First-principles data

SrMg2BiSb (space group Cmcm, no. 63)
functional: PBEsol+D3(BJ)
calculated band gap: 0.00 eV

SiGe9 (space group I-4m2, no. 119), -1.6% [110] uniaxial strain
functional: GFN1-xTB (tight binding)
calculated band gap: 0.00 eV